Computed values

Formula & Space group & Case & Method & Remark & Result \\
\hline
Pb2HfTiO6 & P4/mmm & - & PBE & - & volume 13.5 Å³ per atom \\
NbAl2 & Fm-3m & - & PBEsol & - & volume 19.8 Å³ per atom \\
tetragonal NaCuSe & P4/nmm & +2.4% uniaxial strain along [110] & PBEsol+D3(BJ) & without LO-TO splitting & highest zone-center phonon frequency 224 cm⁻¹ \\
rhombohedral HfGeSi$_4$N$_8$ & R3m & - & PBE & - & volume 9.6 Å³ per atom \\